First-principles data

When the adsorbed product of the step O-H* + SiMe2(NMe2)2 → O-SiMe(NMe2)2* + CH4 on amorphous SiO2 with 4.1 OH groups/nm² (θ = 0.69 nm⁻²) is calculated with r2SCAN on r2SCAN+rVV10 geometries (remark: one small patch, and a learned potential made the glass; the surface is metastable, as it has a lower form; the product may have lower forms), the ΔVL on adsorption with respect to the adsorbate-free substrate is -0.43 eV.